Simulation summary

AlBaGeH [P3m1, no. 156] ((0001) biaxial strain, ε = +1%) was studied in BLYP (remark: doubtful), where its harmonic average of the effective mass of holes over crystal directions equals 0.487 m_e.